Simulation summary

Within r²SCAN+rVV10, Be2GaO4H (P-3m1) (non-spin-polarized) is found to have a mass density of 4.18 g cm⁻³ and an energy of cohesion of 5.41 eV atom⁻¹.